First-principles data

In2NP (space group Cm), Si on the P site (site 3 of 3), 1-in-9 replacement
functional: MACE-MPA-0 (machine-learned potential)
ΔE_sub: 1.35 eV